First-principles data

We ran r2SCAN on Cu₁₆CoGa₁₅Se₂₄S₈ in No. 1 and found that its formation energy from the elements is -0.6 eV atom⁻¹. When the rubidium palladium telluride RbPd₂Te₃ in No. 166 is calculated with r2SCAN, the formation energy from the elements is -0.6 eV atom⁻¹.